DFT results

Q: What does rev-vdW-DF2 give for the TS for inward diffusion of O at Rh(111) (O coverage 1.8 atoms/nm², between the most stable subsurface sites at depths of up to 2.15 Å and 2.15–4.3 Å)?
A: The largest displacement of a host atom is 1.31 Å and the strain energy of the host lattice is 3.34 eV.

Task: estimate the rev-vdW-DF2 result for the transition state for diffusion of B into the Ru/Si-terminated CsCl-type RuSi(110) surface (B coverage 1.4 atoms/nm², between the most stable subsurface sites at depths of up to 2.15 Å and 2.15–4.3 Å).
Answer: largest displacement of a host atom 0.85 Å and strain energy of the host lattice 2.44 eV

Q: What does rev-vdW-DF2 give for Al/Sc-terminated Al3Sc(111) with F in a subsurface interstitial position (F coverage 10.3 atoms/nm² (9 per cell), most weakly bound atom at its most stable subsurface site within 2.15 Å of the surface, the rest staying adsorbed)?
A: The largest displacement of a host atom (in the cell, from all its F atoms together) is 0.48 Å and the strain energy of the host lattice (in the cell, from all its F atoms together) is 1.84 eV.

Task: estimate the rev-vdW-DF2 result for the transition state for diffusion of N into the Si-terminated MnP-type RhSi(011) surface (axes b < a < c, 1.3 N atoms/nm², between its most stable site up to 2.15 Å deep and that 2.15 to 4.3 Å deep) (remark: a whole plane shifted sideways, so it may depend on the slab's size).
Answer: largest displacement of a host atom 0.60 Å and strain energy of the host lattice 1.40 eV

Q: What does rev-vdW-DF2 give for the transition state for diffusion of H into the Pd(100) surface (1.6 H atoms/nm², between its most stable site on the surface and that up to 2.15 Å deep)?
A: The largest displacement of a host atom is 0.22 Å and the strain energy of the host lattice is 0.21 eV.

Q: What does rev-vdW-DF2 give for the TS for inward diffusion of H at Ru(0001) (H coverage 1.7 atoms/nm², between the most stable subsurface sites at depths of up to 2.15 Å and 2.15–4.3 Å)?
A: The largest displacement of a host atom is 0.11 Å and the strain energy of the host lattice is 0.32 eV.

Task: estimate the rev-vdW-DF2 result for the TS for inward diffusion of B at Pt(111) (B coverage 2.1 atoms/nm², between the most stable subsurface sites at depths of up to 2.15 Å and 2.15–4.3 Å).
Answer: largest displacement of a host atom 0.32 Å and strain energy of the host lattice 1.31 eV

Q: What does rev-vdW-DF2 give for the transition state for diffusion of N into the Si-terminated tetragonal WSi2(112) surface (N coverage 1.2 atoms/nm², between the most stable subsurface sites at depths of up to 2.15 Å and 2.15–4.3 Å)?
A: The largest displacement of a host atom is 0.32 Å and the strain energy of the host lattice is 1.23 eV.

Q: What does rev-vdW-DF2 give for S(ads) on the Al-terminated (100) face of RuAl (1.4 sulfur atoms per square nanometre, energetically most favourable site)?
A: The largest displacement of a host atom is 0.07 Å and the strain energy of the host lattice is 0.05 eV.

Q: What does rev-vdW-DF2 give for atomic Si on the Al-terminated θ-CuAl2(001) surface (1.4 silicon atoms per square nanometre, energetically most favourable site)?
A: The largest displacement of a host atom is 0.18 Å and the strain energy of the host lattice is 0.25 eV.

Q: What does rev-vdW-DF2 give for O* on Al/Ni-terminated NiAl(110) (5.7 O/nm² adlayer (4 per cell), weakest-bound atom in its most stable position, in the presence of the other adatoms) (remark: metastable, as a structure with another adatom moved lies lower)?
A: The largest displacement of a host atom (in the cell, from all its O atoms together) is 0.35 Å and the strain energy of the host lattice (in the cell, from all its O atoms together) is 1.11 eV.

Task: estimate the rev-vdW-DF2 result for the transition state for diffusion of N into the Si-terminated tetragonal MoSi2(112) surface (N coverage 1.2 atoms/nm², between the most stable subsurface sites at depths of up to 2.15 Å and 2.15–4.3 Å).
Answer: largest displacement of a host atom 0.41 Å and strain energy of the host lattice 1.09 eV

Task: estimate the rev-vdW-DF2 result for interstitial fluorine just below the silicon-terminated (111) surface of CoSi2 (most favorable subsurface site in the 2.58–5.16 Å depth range for the most weakly adsorbed atom at a coverage of 4.0 F atoms per nm² (2 per supercell), the rest left on the surface) (remark: a whole plane shifted sideways, so it may depend on the slab's size).
Answer: largest displacement of a host atom (in the cell, from all its F atoms together) 0.64 Å and strain energy of the host lattice (in the cell, from all its F atoms together) 2.76 eV

Q: What does rev-vdW-DF2 give for atomic O on the Cu(111) surface (the most weakly bound atom of an adsorbed layer of 5.9 O atoms/nm² (3 per cell), with the others left on the surface, most stable site)?
A: The largest displacement of a host atom (in the cell, from all its O atoms together) is 1.06 Å and the strain energy of the host lattice (in the cell, from all its O atoms together) is 1.02 eV.

Task: estimate the rev-vdW-DF2 result for Mo(110) with subsurface interstitial N (1.8 N nm⁻², minimum-energy subsurface site no deeper than 2.15 Å).
Answer: largest displacement of a host atom 0.70 Å and strain energy of the host lattice 1.35 eV

Q: What does rev-vdW-DF2 give for Cl* on Al/Ir-terminated IrAl(110) (2.0 chlorine atoms per square nanometre, energetically most favourable site)?
A: The largest displacement of a host atom is 0.13 Å and the strain energy of the host lattice is 0.09 eV.